DFT results

r²SCAN+rVV10 run on Zn4 cluster on Ir(111), lowest-energy flat-lying configuration finished: minimum Zn-Zn interatomic distance in the cluster = 2.61 Å, nearest-neighbor distance to a surface Ir atom = 2.50 Å, q_B(cluster) = 1.33 e, Σm_Hirshfeld over the cluster atoms (spin only) = 0.0 μB, cluster adhesion energy referenced to the unrelaxed gas-phase cluster in its supported shape (positive means bound) = 8.11 eV
optB88-vdW//rev-vdW-DF2 run on the reaction SiH3Cl* → SiH3* + Cl* on Ru/Si-terminated CsCl-type RuSi(110) precovered with 13.4 O per nm², 0.97 nm² cell (remark: the same calculation in rev-vdW-DF2 missed its lab check on clean surfaces' barriers; the layer has a lower arrangement that the search missed; the barrier may be too high, as the path starts above the reactants' lowest state; the surface itself rearranges; counts from the reactant's rearranged layer; the top may be too high, as its layer is in a higher form than the reactant's; may include a further rebuilding of the surface; it binds differently on the clean surface) finished: transition-state destabilisation relative to the clean surface, both energies referenced to the gas (positive = less stable) = 3.04 eV
r²SCAN run on a-In-Ga-O (cation ratio In:Ga = 1:5), Ga atom (bonded to 4 O; 3.79 Å from the defect) at an O vacancy (charge +2; the missing O was bonded to 3 Ga; nearest metals Ga at 1.8 Å, Ga at 2.0 Å, Ga at 2.3 Å, Ga at 2.5 Å and Ga at 3.2 Å) (remark: not checked against measurements; a learned potential made the glass; includes a lasting rearrangement of the glass; without the cell's charged background, about 0.2 eV higher per unit of positive charge; with the core hole its sign may differ) finished: Ga 1s binding energy shift in the initial-state approximation, relative to the Ga mean in the pristine film = 0.27 eV, initial-state ΔBE(Ga 1s) vs. the same atom without the defect = 0.50 eV
PBE0-D3(BJ)/SMD//B3LYP-D4 run on HF-mediated Si–N bond scission in the SiCN model cluster SiF3-N(CH3)SiH3 in water, extra explicit waters: 3, etchant: 1 M, mechanism: associative (remark: this method missed its lab check) finished: free energy of the fourth transition state (Si–N bond breaking with hydrogen transfer) with respect to the isolated reactants at 25 °C = -1.0 kJ/mol, ΔG_PC relative to isolated reactants (T = 25 °C) = -71.4 kJ/mol
harmonic transition-state theory on RPBE//rev-vdW-DF2 run on loss of the cyclic CCHCHCHCH ligand from adsorbed Co(cyclo-CCHCHCHCH) to the Co(0001) surface, leaving Co* (remark: an adsorbate's ring lies on the surface, and has nearly left its metal; the saddle has no imaginary mode on a rigid slab) finished: log10 k_fwd (s⁻¹) at 200 °C = 5.0, log10 k_fwd (s⁻¹) at 300 °C = 6.3, log10 k_fwd (s⁻¹) at 400 °C = 7.3
ωB97M-V/SMD//B3LYP-D4 run on third intermediate in the aqueous cleavage of the Si-O bond of SiH(OSiH3)2-OSiH3 (a cluster model of hydrogen silsesquioxane) by HF2⁻, 3 further explicit waters, etchant at 1 mol/L, associative path; at this point: adduct finished: Si(central)–O(leaving) Wiberg index = 0.36, IAO partial charge of the central Si = 1.66 e, IAO charge on the leaving O = -0.89 e, WBI of the newly formed Si–F bond = 0.51
r²SCAN+rVV10 run on CO on rutile GeO2(110) with a fluorinated surface of 5.6 terminal and 5.6 bridging F per nm², molecular adsorption, coverage 0.93 nm⁻² finished: total Bader charge summed over the adsorbate atoms, net of nuclear charge = 0.02 e, VL shift upon adsorption = -0.05 eV
PBEsol on HSE06 geometries run on rutile SnO2 in P42/mnm, tetragonal, (Nb_Sn–Zn_Sn) defect complex, charge 0, spin 1/2, about Cs symmetry, nucleus: Sn with 6 O at 2.05 to 2.07 Å, 4.8 Å from the atom with the most spin, mean of 2 alike finished: integrated spin magnetization in the atom's Voronoi volume = -0.001 electrons
r²SCAN ΔSCF on HSE06 geometries run on Si3N4 on the polar faces of GaN, N atom (bonded to 2 Si at 1.63 to 1.65 Å with an angle of 118°; 2.8 Å from the defect's centre; 3.5 Å into the amorphous Si3N4 from the interface at the Ga face (0001) of GaN) at an N vacancy (charge 0; spin moment 1 μB; 5.1 Å into the amorphous Si3N4 from the interface at the Ga face (0001) of GaN) in a stack (remark: atoms' shifts narrowly missed their lab check; one small model of the interface; the mean of any spin-split line; includes a wider rearrangement of the stack; atoms move off their sites; a lower structure may be missing) finished: ΔBE (N 1s, same atom, with defect minus without) = -2.05 eV
r²SCAN on HSE06 geometries run on wurtzite GaN in P63mc, hexagonal, Cd_Ga defect, charge 0, spin 1/2, about Cs symmetry, nucleus: Ga with 4 N at 1.94 to 1.95 Å, 3.52 Å from the atom with the most spin (remark: the isotropic part lacks core polarization; in a test radical the isotropic part was over 25% off the all-electron value) finished: A_iso(⁶⁹Ga) = -18.9 MHz, anisotropic part (A∥ − a_iso)/2 of the ⁶⁹Ga hyperfine interaction = 0.51 MHz
PBEsol on r²SCAN geometries run on hexagonal Ti5Si3 in P63/mcm, hexagonal, Ir diffusing by the vacancy mechanism, substitutional on the Ti site, paired with V_Ti (remark: the same calculation in r2SCAN missed its lab check) finished: E_a for diffusion at constant c_v = 2.68 eV
PBEsol ΔSCF on r²SCAN+rVV10 geometries run on adsorbate-free Cu(111), C atom (bonded to 3 H and In; one of 2 alike) of intact adsorbed (3-dimethylaminopropyl)dimethylindium, adsorbed at a surface density of 1.14 × 10¹⁴ per cm² (remark: its lab check passed, but had no case like this; partly dissociated, with a bond stretched by over 18%; at best metastable, as a reacted form is lower) finished: E_B(C 1s) (E_F = 0, calibrated to one experimental line) = 282.81 eV
rev-vdW-DF2 run on clean GaAs(110) slab, band of the symmetric C-H stretch of CH3 bonded to Si (3 modes per cell) at the reacting site after the step SiMe3(NMe2) → SiMe3* + NMe2*, supercell cross-section 1.4 nm² (remark: not checked against measurements; the product may have lower forms) finished: per-cell infrared absorption intensity for light polarized normal to the surface = 4.0 km/mol
r²SCAN ΔSCF on r²SCAN+rVV10 geometries run on (0001)-oriented AlN with three-quarters of a monolayer of fluorine atoms, referenced to the topmost aluminum layer, surface Al atom (bonded to 3 N, and to N of the adsorbate; 1.9 Å below the adsorbate-free surface's top heavy atom) beside intact adsorbed aniline, adsorbed at a surface density of 1.00 × 10¹⁴ per cm² (remark: its lab check passed, but had no case like this; the slab has an unscreened polarization field; the slab's own field lowers the top's lines by roughly 0.55 eV against the substrate's; its calibration, in a metal, may not carry over; a bond of the surface opens) finished: E_B(Al 2p3/2) (adsorbate-free surface E_vac = 0, calibrated to one experimental line) = 80.10 eV
r²SCAN run on a-In-Ga-O (cation ratio In:Ga = 1:1), H atom (neighbours In at 1.73 Å (which has 4 O); nearest O at 2.60 and 2.72 Å) at an O vacancy holding two H (charge 0; as two H on metals; the missing O was bonded to 2 In and 1 Ga; nearest metals Ga at 1.7 Å, In at 2.2 Å, In at 2.2 Å, In at 3.6 Å and Ga at 3.7 Å) (remark: such values missed their lab check, which had only other elements; a learned potential made the glass) finished: quadrupolar coupling C_Q(²H) = 0.059 MHz, quadrupolar asymmetry = 0.14
r²SCAN+rVV10 run on Na2Si2O5 (amorphous), one He atom, solute at rest in its lowest-energy site in one amorphous cell, centred 2.71 Å from the nearest atom of the solute-free host, minimum solute–host separation r(He–Na) = 2.72 Å (remark: a learned potential made the glass) finished: harmonic vibrational frequency of the guest's highest mode with the glass atoms frozen = 150 cm-1, 2nd highest harmonic frequency of the guest (host atoms fixed) = 110 cm-1, harmonic wavenumber ν̃ of the 3rd highest guest mode in a rigid glass matrix = 80 cm-1